First-principles data

PET-MAD-S 1.6 (machine-learned potential) predicts that Ba2Au in Cmce has a shear modulus (Hill average) of 7.85 GPa, a Young's modulus (Hill average) of 20.08 GPa, a Poisson's ratio (Hill average) of 0.278, a longitudinal speed of sound in a polycrystal of 2.162 km/s, a transverse speed of sound in a polycrystal of 1.198 km/s and an elastic Debye temperature of 109.6 K.

MACE-MPA-0 (machine-learned potential) predicts that monoclinic Tl4IrO4 in C2/m (remark: doubtful: it relaxed to a cell whose proportions differ from the given one's by over 8%) has a shear modulus (Hill average) of 6.12 GPa, a Young's modulus (Hill average) of 16.31 GPa, a Poisson's ratio (Hill average) of 0.332, a longitudinal speed of sound in a polycrystal of 1.688 km/s, a transverse speed of sound in a polycrystal of 0.847 km/s and an elastic Debye temperature of 99.14 K.

MACE-MPA-0 (machine-learned potential) predicts that tetragonal Mg2Mn2Ti in I4/mmm has a shear modulus (Hill average) of 41.85 GPa, a Young's modulus (Hill average) of 98.98 GPa, an elastic constant C11 of 110.6 GPa, an elastic constant C12 of 27.13 GPa, an elastic constant C13 of 32.10 GPa and an elastic constant C33 of 71.49 GPa.

SevenNet-0+D3(BJ) (machine-learned potential) predicts that LiAlSn2O6 in R3 has a shear modulus (Hill average) of 78.07 GPa, a Young's modulus (Hill average) of 197.1 GPa, an elastic constant C11 of 263.7 GPa, an elastic constant C12 of 105.1 GPa, an elastic constant C13 of 76.30 GPa and an elastic constant C33 of 212.3 GPa.